Computed values

compound, space group, method, u_rms of Cu along c at 298 K [Å], u_rms of Cu perpendicular to c at 298 K [Å], u_rms of Sc along c at 298 K [Å], u_rms of Sc perpendicular to c at 298 K [Å], u_rms of O along c at 298 K [Å], u_rms of O perpendicular to c at 298 K [Å]
CuScOS, "R-3m, no. 166", r2SCAN, 0.117, 0.111, 0.072, 0.072, 0.072, 0.079